With HSE06 hybrid DFT, we obtain for a (001)-oriented surface of niobium tungsten boride (NbWB) (space group Cmcm, no. 63) (6.3 Å thick) (remark: doubtful: it includes the strain energy of another functional's geometry) a surface energy of 3.90 J/m².

Calculations on the intermetallic Pd3Ag2Sn(001) surface (space group P2/m, no. 10) (6.9 Å thick) with PET-OMat-S (machine-learned potential) yield a surface energy of 0.88 J/m².

Calculations on a (100)-oriented surface of silver(II) sulphate (AgSO4) (space group I-4, no. 82) (8.8 Å thick) with MACE-MPA-0 (machine-learned potential) yield a surface energy of 0.05 J/m².

Calculations on the intermetallic Ti4FeZn(110) surface (space group P4/mmm, no. 123) (8.3 Å thick) with MS0 (remark: doubtful: it includes the strain energy of another functional's geometry) yield a surface energy of 2.15 J/m².

Calculations on the BSi2As(110) surface (space group I-42d, no. 122) (9.0 Å thick) with PET-MAD-S 1.6 (machine-learned potential) yield a surface energy of 1.57 J/m².

Calculations on the intermetallic MgLa2(100) surface (space group Cmcm, no. 63) (7.6 Å thick) with HSE06 hybrid DFT (remark: doubtful: it includes the strain energy of another functional's geometry) yield a surface energy of 0.80 J/m².

With DFT (PBEsol), we obtain for the intermetallic MnFeCoNi(11-20) surface (space group P3m1, no. 156) (6.1 Å thick) (remark: doubtful: the cells may differ in a second way, such as a distortion that only some of them made, so their differences needn't come from the stated change) a surface energy of 3.13 J/m².

Calculations on a (100)-oriented surface of anhydrous magnesium sulfate (MgSO4) (space group I-4, no. 82) (10.4 Å thick) with DFT-LDA (remark: doubtful: it includes the strain energy of another functional's geometry) yield a surface energy of 0.45 J/m².

With HSE06 hybrid DFT, we obtain for a (010)-oriented surface of copper palladium bismuth selenide (CuPdBiSe3) (space group P212121, no. 19) (7.9 Å thick) a surface energy of 0.51 J/m².

With HSE06 hybrid DFT, we obtain for the InGaNSb(100) surface (space group Pmn21, no. 31) (11.5 Å thick) (remark: doubtful: it includes the strain energy of another functional's geometry) a surface energy of 0.16 J/m².

Calculations on a (110)-oriented surface of chromium manganese cobalt silicide (CrMnCoSi) (space group F-43m, no. 216) (7.9 Å thick) with DFT (PBEsol) (remark: doubtful) yield a surface energy of 2.73 J/m².

Calculations on the (010) surface of AuSnInSe3 (space group Cmcm) (13.9 Å film) with DFT-LDA (remark: doubtful: it includes the strain energy of another functional's geometry) yield a surface energy of 0.45 J/m².

With WC, we obtain for the (001) surface of MgY2F8 (space group C2/m) (4.3 Å film) (remark: doubtful: it includes the strain energy of another functional's geometry) a surface energy of 0.36 J/m².

With HSE06 hybrid DFT, we obtain for the (10-10) surface of Ti6ZnTe2 (space group P-62m) (18.3 Å film) (remark: doubtful: it includes the strain energy of another functional's geometry) a surface energy of 1.46 J/m².

Calculations on the intermetallic Pt5Pd(110) surface (space group P4/mmm, no. 123) (7.8 Å thick) with EAM (force field) yield a surface energy of 2.13 J/m².

Calculations on a (11-20)-oriented surface of potassium rhodium selenide (KRhSe2) (space group P-3m1, no. 164) (9.6 Å thick) with DFT (PBEsol) yield a surface energy of 0.73 J/m².